## AA-stacked bilayer MoS₂ (parallel, AbA AbA), stacking order: bottom → top, anions: uppercase
optB86b-vdW results
remark: not checked against measurements; sensitive to the choice of valence shells
energy relative to AbA BcB stacking: 68.89 meV per unit cell
vdW gap d_vdW (atomic plane to atomic plane): 3.638 Å